{"compound": "monoclinic HfO2(001) between Ti3AlC(001) electrodes", "system": "O atom (bonded to 3 Hf at 2.01 to 2.12 Å; 2.6 Å from the defect's centre; 3.5 Å into the monoclinic HfO2(001) from the electrode's outer plane) at interstitial O (1.9 Å into the monoclinic HfO2(001) from the electrode's outer plane) in a stack", "method": "LAK ΔSCF on r2SCAN geometries", "remark": "atoms' shifts narrowly missed their lab check; one small model of the interface; the stack's own moments are left out", "O 1s chemical shift relative to the same atom in the absence of the defect [eV]": -0.04}